Simulation summary

Rb$_2$VO$_8$P$_2$ (011) (P2$_1$2$_1$2$_1$, orthorhombic), O (out of 3 O) termination above 2 O (out of 3 O) and RbO, from the bulk band edges by r2SCAN+U -> ionization potential (IP) 5.82 eV